First-principles data

Task: estimate the r²SCAN+D3(BJ) result for monoclinic C10H4F3NO2S in #14 (pressurized to 2 GPa) (remark: without LO-TO splitting).
Answer: highest Γ-point phonon frequency 3296 1/cm